DFT results

Crystal  Symmetry  Case  Theory  Remark  Result
Ba2CoNZn  P4/mmm  Zn-site Fe, 1/6 substitution  DFT-r2SCAN  doubtful  unit-cell edge length a 5.818 Å; c 3.582 Å; average distance from the impurity site to the 10 nearest atoms 3.434 Å; relative variation of the volume per atom 2.472 %
ordered Mg0.5Zn0.5Al2O4  R3m  O-site N (next to 2 Al, 1 Mg and 1 Zn), 1/16 substitution  DFT-r2SCAN  -  unit-cell edge length a 5.715 Å; c 14.16 Å; average distance from the impurity site to the 4 nearest atoms 1.936 Å; relative variation of the volume per atom 0.579 %
YAu4Sn  P4/mmm  -  DFT-r2SCAN  -  unit-cell edge length a 3.707 Å; c 8.964 Å; ρ 13.42 g cm⁻³; nearest-neighbor distance averaged over all atoms 2.976 Å; minimum interatomic distance 2.969 Å
Br4InK3  I4/mmm  -  DFT-HSE06  -  unit-cell edge length a 6.667 Å; c 13.37 Å; ρ 3.083 g cm⁻³; nearest-neighbor distance averaged over all atoms 3.329 Å; minimum interatomic distance 3.323 Å
Heusler AlPd2Sc  -  -  DFT-r2SCAN  -  unit-cell edge length a 6.342 Å; ρ 7.416 g cm⁻³; nearest-neighbor distance averaged over all atoms 2.746 Å; minimum interatomic distance 2.746 Å
AuPt2  I4/mmm  -  DFT-r2SCAN  -  unit-cell edge length a 2.812 Å; c 12.13 Å; ρ 20.32 g cm⁻³; nearest-neighbor distance averaged over all atoms 2.785 Å; minimum interatomic distance 2.771 Å
Ag2HgSiSeTe3  Cm  -  DFT-HSE06  -  unit-cell edge length a 8.870 Å; unit-cell parameter b 8.773 Å; c 7.587 Å; ρ 6.217 g cm⁻³; nearest-neighbor distance averaged over all atoms 2.530 Å; β (conventional cell) 124.9 °
Mg3Pb5S8  Amm2  Ga substituting for Mg (site 1 of 2), 1 in 6  DFT-r2SCAN  -  unit-cell edge length a 5.836 Å; unit-cell parameter b 8.021 Å; c 16.16 Å; average distance from the impurity site to the 6 nearest atoms 2.854 Å; relative variation of the volume per atom 0.505 %
ordered InP0.5As0.5  Pca21  -  DFT-r2SCAN  -  unit-cell edge length a 7.347 Å; unit-cell parameter b 7.355 Å; c 7.339 Å
CGaTa2 MAX phase  -  Ta-site Zr, 1/16 substitution  DFT-r2SCAN  -  unit-cell edge length a 3.117 Å; c 13.60 Å; average distance from the impurity site to the 3 nearest atoms 2.265 Å; relative variation of the volume per atom 0.981 %
Sb2ScY  R-3m  Sb-site Sn, 1/14 substitution  DFT-r2SCAN  -  unit-cell edge length a 4.278 Å; c 20.94 Å; average distance from the impurity site to the 6 nearest atoms 3.017 Å; relative variation of the volume per atom 0.084 %
Heusler CuNi2Sb  -  -  DFT-r2SCAN  -  unit-cell edge length a 5.924 Å
pyrite-type GeN2  -  N-site C, 1/16 substitution  DFT-r2SCAN  -  unit-cell edge length a 4.703 Å; d_avg (doped site to nearest atom) 1.423 Å; relative variation of the volume per atom 1.286 %
Pd8PtSn2  Immm  -  DFT-r2SCAN  -  unit-cell edge length a 4.127 Å; unit-cell parameter b 7.317 Å; c 11.93 Å; ρ 11.84 g cm⁻³; nearest-neighbor distance averaged over all atoms 2.706 Å; minimum interatomic distance 2.690 Å
ordered In0.2Ga0.2Al0.6N  Cm  -  DFT-r2SCAN  -  unit-cell edge length a 10.60 Å; unit-cell parameter b 3.186 Å; c 7.848 Å
Ca2CoGe4Ru3  P-4m2  Ru-site Os (site 1 of 3), 1/9 substitution  DFT-r2SCAN  -  unit-cell edge length a 4.162 Å; c 10.15 Å; average distance from the impurity site to the 4 nearest atoms 2.400 Å; relative variation of the volume per atom 0.094 %
AgAuScY  F-43m  -  DFT-r2SCAN  -  unit-cell edge length a 7.007 Å; ρ 8.469 g cm⁻³; nearest-neighbor distance averaged over all atoms 3.034 Å; minimum interatomic distance 3.034 Å
AlAs7Ga6  I-4m2  -  DFT-r2SCAN  -  unit-cell edge length a 4.010 Å; c 39.66 Å
F5SrTi  C2/c  Ti-site Pb, 1/4 substitution  DFT-r2SCAN  -  unit-cell edge length a 6.954 Å; unit-cell parameter b 7.314 Å; c 7.781 Å; average distance from the impurity site to the 6 nearest atoms 2.446 Å; relative variation of the volume per atom 5.104 %
AlGa2GeIn3Sb5  Fmm2  middle pair  DFT-r2SCAN  -  unit-cell edge length a 8.701 Å; unit-cell parameter b 8.876 Å; c 38.37 Å; closest separation of the Ge atom pair 6.309 Å
C2Nb3Sn2Ti  P3m1  Sn-site Al (next to 6 Nb and 6 Sn), 1/8 substitution  DFT-r2SCAN  -  unit-cell edge length a 3.201 Å; c 13.91 Å; average distance from the impurity site to the 12 nearest atoms 3.072 Å; relative variation of the volume per atom -1.590 %
NaCl-type ScSe  -  Sc-site Zn, 1/16 substitution  DFT-r2SCAN  -  unit-cell edge length a 5.474 Å; average distance from the impurity site to the 6 nearest atoms 2.696 Å; relative variation of the volume per atom 0.235 %
wurtzite MgSe  -  Mg-site Ir, Ir doping level: 2.78%  DFT-HSE06  -  unit-cell edge length a 4.224 Å; c 6.814 Å; average distance from the impurity site to the 4 nearest atoms 2.523 Å; relative variation of the volume per atom -0.198 %
S4Sc3  Cmmm  S-site P (4-fold site), P doping level: 25%  DFT-r2SCAN  -  unit-cell edge length a 7.534 Å; unit-cell parameter b 10.24 Å; c 3.723 Å; average distance from the impurity site to the 4 nearest atoms 2.568 Å; relative variation of the volume per atom 2.612 %